Compound & Space group & Case & Theory & Result \\
\hline
zinc rhodium telluride (ZnRhTe) & No. 216 & +2.4% (110) biaxial strain & PBEsol+DMFT & largest persistent d-electron local moment in the paramagnet 0.041 μ_B; maximum instantaneous local moment of a d shell 1.071 μ_B; m*/m$_{band}$ 1.082 \\
intermetallic IrNi$_5$ & No. 12 & uniaxial ε_[001] = +1.6%, ε$_⊥$ = 0 & PBEsol+DMFT & largest persistent d-electron local moment in the paramagnet 0.273 μ_B; maximum instantaneous local moment of a d shell 1.059 μ_B; m*/m$_{band}$ 1.703 \\
CoRu2Fe & P4/mmm & - & PBEsol+DMFT & largest persistent d-electron local moment in the paramagnet 0.683 μ_B; maximum instantaneous local moment of a d shell 1.975 μ_B; m*/m$_{band}$ 1.563 \\
YMn3Ga9 & C2/m, No. 12 & constrained to the YMn3Al9 lattice & PBEsol+DMFT & largest persistent d-electron local moment in the paramagnet 1.353 μ_B; maximum instantaneous local moment of a d shell 2.341 μ_B; m*/m$_{band}$ 2.273 \\
hexagonal Mn3Sn & P63/mmc & at 2 GPa & PBEsol+DMFT & largest persistent d-electron local moment in the paramagnet 3.375 μ_B; maximum instantaneous local moment of a d shell 3.562 μ_B \\
intermetallic Ni$_3$Pd$_2$Al & No. 12 & - & PBEsol+DMFT & largest persistent d-electron local moment in the paramagnet 0.328 μ_B; maximum instantaneous local moment of a d shell 1.018 μ_B; m*/m$_{band}$ 2.005 \\
intermetallic Nb$_2$TiMo & No. 123 & - & PBEsol+DMFT & largest persistent d-electron local moment in the paramagnet 0.247 μ_B; maximum instantaneous local moment of a d shell 1.750 μ_B; m*/m$_{band}$ 1.156 \\
silver copper chloride (AgCu$_2$Cl$_4$) & No. 111 & at p = 4 GPa & PBEsol+DMFT & largest persistent d-electron local moment in the paramagnet 0.007 μ_B; maximum instantaneous local moment of a d shell 0.169 μ_B; m*/m$_{band}$ 1.000 \\
intermetallic NiPtIn$_3$ & No. 10 & - & PBEsol+DMFT & largest persistent d-electron local moment in the paramagnet 0.040 μ_B; maximum instantaneous local moment of a d shell 0.956 μ_B; m*/m$_{band}$ 1.129 \\
tin tantalum molybdenum sulfide (SnTaMoS$_6$) & No. 156 & at p = 1.5 GPa & PBEsol+DMFT & largest persistent d-electron local moment in the paramagnet 0.218 μ_B; maximum instantaneous local moment of a d shell 1.845 μ_B; m*/m$_{band}$ 1.086 \\
intermetallic NbPt$_7$ & No. 225 & - & PBEsol+DMFT & largest persistent d-electron local moment in the paramagnet 0.090 μ_B; maximum instantaneous local moment of a d shell 1.711 μ_B; m*/m$_{band}$ 1.012 \\
IrCo5Al6 & Cmmm & - & PBEsol+DMFT & largest persistent d-electron local moment in the paramagnet 0.189 μ_B; maximum instantaneous local moment of a d shell 1.330 μ_B; m*/m$_{band}$ 1.407 \\
intermetallic Ni$_3$Ag$_2$In & No. 5 & at p = 20 GPa & PBEsol+DMFT & largest persistent d-electron local moment in the paramagnet 0.166 μ_B; maximum instantaneous local moment of a d shell 0.971 μ_B; m*/m$_{band}$ 1.636 \\
intermetallic V$_2$Au$_3$ & No. 139 & in the unit cell of Nb$_2$Au$_3$ & PBEsol+DMFT & largest persistent d-electron local moment in the paramagnet 2.381 μ_B; maximum instantaneous local moment of a d shell 2.863 μ_B \\
alpha-molybdenum monoboride & - & - & PBEsol+DMFT & largest persistent d-electron local moment in the paramagnet 0.000 μ_B; maximum instantaneous local moment of a d shell 1.716 μ_B; m*/m$_{band}$ 1.082 \\
nickel telluride (Ni$_3$Te$_4$) & No. 12 & in the unit cell of Sn$_3$Te$_4$ & PBEsol+DMFT & largest persistent d-electron local moment in the paramagnet 0.117 μ_B; maximum instantaneous local moment of a d shell 1.034 μ_B; m*/m$_{band}$ 1.371 \\
intermetallic FeGa$_5$ & No. 140 & - & PBEsol+DMFT & largest persistent d-electron local moment in the paramagnet 0.712 μ_B; maximum instantaneous local moment of a d shell 1.821 μ_B; m*/m$_{band}$ 1.535 \\
RbFeCl3 & Pm-3m & -0.75% uniaxial strain along [001] & PBEsol+DMFT & largest persistent d-electron local moment in the paramagnet 3.834 μ_B; maximum instantaneous local moment of a d shell 3.855 μ_B \\
intermetallic CoIr$_2$Al$_2$ & No. 139 & - & PBEsol+DMFT & largest persistent d-electron local moment in the paramagnet 1.041 μ_B; maximum instantaneous local moment of a d shell 1.705 μ_B; m*/m$_{band}$ 1.951 \\
PtMo2Se2Te4 & P-6m2 & - & PBEsol+DMFT & largest persistent d-electron local moment in the paramagnet 0.000 μ_B; maximum instantaneous local moment of a d shell 1.789 μ_B; m*/m$_{band}$ 1.012 \\
BaScRhO6 & P-31c & -1% biaxial strain in the (0001) plane & PBEsol+DMFT & largest persistent d-electron local moment in the paramagnet 0.617 μ_B; maximum instantaneous local moment of a d shell 1.661 μ_B \\
lithium manganese oxide (Li$_{14}$Mn$_2$O$_9$) & No. 147 & - & PBEsol+DMFT & largest persistent d-electron local moment in the paramagnet 4.759 μ_B; maximum instantaneous local moment of a d shell 4.784 μ_B \\
intermetallic Hf$_2$FeNi$_9$ & No. 123 & - & PBEsol+DMFT & largest persistent d-electron local moment in the paramagnet 2.732 μ_B; maximum instantaneous local moment of a d shell 2.892 μ_B \\
intermetallic TaPd$_7$ & No. 139 & - & PBEsol+DMFT & largest persistent d-electron local moment in the paramagnet 0.045 μ_B; maximum instantaneous local moment of a d shell 0.758 μ_B; m*/m$_{band}$ 1.065 \\